According to transition-state theory on ωB97M-V//r2SCAN+rVV10, benzenethiol adsorbed on amorphous Al2O3 with 7.2 OH/nm² (simulation cell cross-section 1.11 nm²) (remark: not checked against measurements; one patch of a glass that a learned potential made; the slab has a lower form) has an Arrhenius E_des for intact molecular desorption at 250 °C of 1.01 eV, a lg(k_des/s⁻¹), molecular desorption, T = 150 °C of 5.4, a lg(k_des/s⁻¹), molecular desorption, T = 250 °C of 7.8, a lg(k_des/s⁻¹), molecular desorption, T = 350 °C of 9.3 and a lg(k_des/s⁻¹), molecular desorption, T = 450 °C of 10.4. At the transition-state theory on r2SCAN+rVV10 level, dichlorobis(cyclopentadienyl)hafnium adsorbed on a full inhibitor layer of butanethiol (bound by BuSH → C4H9* + S* + ½ H2; 2.7 per nm²) on pristine W(110) (simulation cell cross-section 1.48 nm²) (remark: not checked against measurements; with estimated vibrations) shows an Arrhenius E_des for intact molecular desorption at 250 °C of 0.79 eV, a log10 of the prefactor of molecular desorption in s⁻¹ at 250 °C of 17.6, a lg(k_des/s⁻¹), molecular desorption, T = 150 °C of 8.2, a lg(k_des/s⁻¹), molecular desorption, T = 250 °C of 10.1 and a lg(k_des/s⁻¹), molecular desorption, T = 350 °C of 11.3. At the transition-state theory on r2SCAN+rVV10 level, methoxytrimethylsilane adsorbed on amorphous HfO2 with 6.7 OH/nm² (simulation cell cross-section 1.19 nm²) (remark: not checked against measurements; one patch of a glass that a learned potential made) shows an Arrhenius E_des for intact molecular desorption at 250 °C of 1.16 eV, a log10 of the prefactor of molecular desorption in s⁻¹ at 250 °C of 18.8, a lg(k_des/s⁻¹), molecular desorption, T = 150 °C of 4.9, a lg(k_des/s⁻¹), molecular desorption, T = 250 °C of 7.6, a lg(k_des/s⁻¹), molecular desorption, T = 350 °C of 9.4 and a lg(k_des/s⁻¹), molecular desorption, T = 450 °C of 10.6. At the transition-state theory on r2SCAN+rVV10 level, bis(ethylcyclopentadienyl)ruthenium adsorbed on a full inhibitor layer of butylphosphonic acid (bound by BuPO3H2 + OH* → PC4H10O3* + H2O; 0.7 per nm²) on methylated a-SiO2 (SiOCH model) with 2.8 Si-CH3 and 1.4 OH per nm² (simulation cell cross-section 1.45 nm²) (remark: not checked against measurements; one patch of a glass that a learned potential made; the slab may have a lower form; with estimated vibrations) shows an Arrhenius E_des for intact molecular desorption at 250 °C of 0.79 eV, a log10 of the prefactor of molecular desorption in s⁻¹ at 250 °C of 18.2, a lg(k_des/s⁻¹), molecular desorption, T = 150 °C of 8.9, a lg(k_des/s⁻¹), molecular desorption, T = 250 °C of 10.7 and a lg(k_des/s⁻¹), molecular desorption, T = 350 °C of 11.9. According to transition-state theory on rev-vdW-DF2//r2SCAN+rVV10, tris(tert-butoxy)(hydroxy)silane adsorbed on pristine Mo(110) (simulation cell cross-section 1.12 nm²) (remark: this method missed its lab check on desorption; crowded by its periodic images; the adsorbed molecule has a nearly broken bond) has an Arrhenius E_des for intact molecular desorption at 250 °C of 1.63 eV, a lg(k_des/s⁻¹), molecular desorption, T = 150 °C of 1.0, a lg(k_des/s⁻¹), molecular desorption, T = 250 °C of 4.8, a lg(k_des/s⁻¹), molecular desorption, T = 350 °C of 7.3 and a lg(k_des/s⁻¹), molecular desorption, T = 450 °C of 9.1. According to transition-state theory on rev-vdW-DF2//r2SCAN+rVV10, 3-hexyne adsorbed on a-Si3N4 surface bearing 4.3 NH2 groups and 4.3 NH groups per nm² (simulation cell cross-section 1.16 nm²) (remark: not checked against measurements; one patch of a glass that a learned potential made; the slab has a lower form) has an Arrhenius E_des for intact molecular desorption at 250 °C of 0.59 eV, a lg(k_des/s⁻¹), molecular desorption, T = 150 °C of 9.9, a lg(k_des/s⁻¹), molecular desorption, T = 250 °C of 11.2, a lg(k_des/s⁻¹), molecular desorption, T = 350 °C of 12.1 and a lg(k_des/s⁻¹), molecular desorption, T = 450 °C of 12.8. According to transition-state theory on rev-vdW-DF2//r2SCAN+rVV10, MoCl5 adsorbed on a full inhibitor layer of acetic acid (bound by AcOH → C2H3O2* + ½ H2; 5.6 per nm²) on pristine (100) surface of TiN (simulation cell cross-section 1.78 nm²) (remark: not checked against measurements; each molecule is taken to wait as the bound ion; the adsorbed precursor is ionized, so this holds only at about one per cell; with estimated vibrations) has an Arrhenius E_des for intact molecular desorption at 400 °C of 1.31 eV, a lg(k_des/s⁻¹), molecular desorption, T = 250 °C of 4.2, a lg(k_des/s⁻¹), molecular desorption, T = 400 °C of 7.0 and a lg(k_des/s⁻¹), molecular desorption, T = 550 °C of 8.8. At the transition-state theory on optB88-vdW//r2SCAN+rVV10 level, (cyclopentadienyl)tris(dimethylamido)hafnium adsorbed on a full inhibitor layer of aniline (bound by aniline → C6H6N* + ½ H2; 1.9 per nm²), less one molecule per cell, on pristine Ru(0001) (simulation cell cross-section 1.57 nm²) (remark: not checked against measurements; with estimated vibrations) shows an Arrhenius E_des for intact molecular desorption at 250 °C of 1.94 eV, a lg(k_des/s⁻¹), molecular desorption, T = 150 °C of 0.7, a lg(k_des/s⁻¹), molecular desorption, T = 250 °C of 5.2 and a lg(k_des/s⁻¹), molecular desorption, T = 350 °C of 8.2. At the transition-state theory on r2SCAN+rVV10 level, tetrakis(dimethylamido)molybdenum adsorbed on amorphous TiO2 with 4.1 OH/nm² (simulation cell cross-section 1.46 nm²) (remark: not checked against measurements; an electron probably moves on adsorption; one patch of a glass that a learned potential made) shows an Arrhenius E_des for intact molecular desorption at 250 °C of 2.36 eV, a log10 of the prefactor of molecular desorption in s⁻¹ at 250 °C of 21.9, a lg(k_des/s⁻¹), molecular desorption, T = 150 °C of -6.3, a lg(k_des/s⁻¹), molecular desorption, T = 250 °C of -0.9, a lg(k_des/s⁻¹), molecular desorption, T = 350 °C of 2.7 and a lg(k_des/s⁻¹), molecular desorption, T = 450 °C of 5.3.